Simulation summary

PbSiGe₂ [No. 156] was studied in r2SCAN+SOC, where its computed energy band gap equals 0.00 eV.
Within DFT (PBE), the (001) surface of pyrite-type CdSe2 [Pa-3] (10.1 Å film) is found to have an ionisation energy of 4.95 eV.
ordered DyTa₀.₅Nb₀.₅O₄ [No. 3] was studied in HSE06 hybrid DFT (remark: doubtful: it includes the strain energy of another functional's geometry), where its DyTaO₄–DyNbO₄ mixing energy (P2/c endmembers as reference) equals 6.025 meV/atom.
Within DFT (PBE), NaLi₂CuTiSe₄ [No. 111] is found to have an average high-frequency dielectric constant of 4.728 and an orientationally averaged refractive index in the long-wavelength limit of 2.174.
Within revPBE, a (001)-oriented film of tantalum silicide (TaSi₂) (thickness of about 9 Å, with substitution of the outermost Ta by Hf) is found to have a work function Φ of 3.54 eV.
Within r2SCAN meta-GGA, the (111) surface of fluorite CdF2 [Fm-3m] (15.8 Å film) is found to have a surface energy per unit area of 0.48 J/m².
A neutral Ge vacancy defect in GeSb₂SeTe₃ [No. 160] (28-atom supercell, elemental reference states) was studied in PET-OMat-S (machine-learned potential) (remark: doubtful: it includes the strain energy of another functional's geometry), where its formation energy E_f equals 0.84 eV.
Within DFT (PBEsol), Na at the Mg position (site 2 of 2) in ordered Mg₀.₇₅Cd₀.₂₅F₂ [No. 63] (1 of 6 replaced) is found to have a unit-cell edge length a of 6.362 angstrom, a cell length b of 13.75 angstrom, a unit-cell parameter c of 6.795 angstrom, an average of the 6 shortest interatomic distances from the doping site of 2.207 angstrom and a per-atom volume change ΔV/V_0 of 3.289 %.
Within DFT (PBEsol), the (110) surface of Cr3Si [Fm-3m] (6.0 Å film) (remark: doubtful) is found to have a total magnetic moment per atom of 0.45 μB per atom.
Within PET-MAD-S 1.6 (machine-learned potential), ordered Nb₀.₈Ta₀.₂N [No. 38] is found to have an E_form of -1.37 eV atom⁻¹.
Within DFT (PBE), the (110) surface of Be3ZnO4 [Amm2] (3.9 Å film) (remark: doubtful: it includes the strain energy of another functional's geometry) is found to have a surface energy per unit area of 1.57 J/m².
Within DFT (PBE), a (101̄0)-oriented film of tantalum molybdenum nitride (TaMo₃N₄) (thickness of about 7 Å, with substitution of the outermost N by P) is found to have a computed energy band gap of 0.00 eV.
Within DFT (PBE), N at the O position (next to 2 Hf) in GeHf₂O₆ [No. 21] (16.7% N substitution) is found to have a unit-cell edge length a of 6.095 angstrom, a cell length b of 10.18 angstrom, a unit-cell parameter c of 6.596 angstrom, an average of the 2 shortest interatomic distances from the doping site of 2.028 angstrom and a per-atom volume change ΔV/V_0 of 2.532 %.
the (110) intermetallic CoAgCu surface [No. 107] (slab thickness = 3.7 Å) was studied in EAM (force field), where its surface energy per unit area equals 1.41 J/m².
The (010) surface of B3SbAs2 [Imm2] (20.9 Å film) was studied in HSEsol, where its computed E_g (direct) equals 1.736 eV.
the (110) ordered Hf₀.₅Zr₀.₅O₂ surface [No. 88] (slab thickness = 7.1 Å) was studied in DFT (PBEsol), where its ionisation energy equals 5.85 eV.
niobium vanadium oxide (NbVO₅) [No. 31] was studied in DFT (PBE), where its harmonic mean of the directional hole effective masses equals 2.361 m_0, its isotropic shear modulus μ (Hill approximation) equals 39.76 GPa, its Hill-averaged Young's modulus equals 105.0 GPa, its Poisson's ratio from the Hill-averaged bulk and shear moduli equals 0.320 and its v_L (polycrystal) equals 6.191 km s⁻¹.
Zn₆Se₂STe₃ [No. 157] was studied in Stillinger-Weber (force field), where its volume per atom equals 25.2 Å^3/atom.
A sheet of MnGaAlSe4 [R3m] (1 layer) was studied in vdW-DF-C09 (remark: doubtful), where its work function Φ equals 3.65 eV.
Within PET-OMat-S (machine-learned potential), Al₂InB₃SbAs₅ [No. 8] is found to have a v_L (polycrystal) of 5.388 km s⁻¹, a polycrystalline transverse sound velocity of 3.146 km s⁻¹ and a θ_D^el of 380.9 K.
the (010) ordered In₀.₅Al₀.₅N surface [No. 26] (slab thickness = 17.3 Å) was studied in RPBE, where its CBM depth below vacuum equals 3.91 eV.
ordered W₀.₅Mo₀.₅Te₂ [No. 12] was studied in optB88-vdW, where its harmonic mean of the directional hole effective masses equals 1.349 m_0.
Within DFT-LDA, the (11-20) surface of Cr2SbTe [P-6m2] (4.0 Å film) is found to have a density of states N(E) averaged over approximately E_F ± 0.2 eV of 0.674 states/eV per atom, a spin polarization near E_F of 9.06 % and a highest spin moment of any atom of 3.000 Bohr magnetons.
In experiments on LiCl (Fm-3m), the static permittivity is 11.05 (298 K, at 2 MHz). Within DFT (PBE), rock-salt LiCl [Fm-3m] is found to have a static ε_r of 15.2.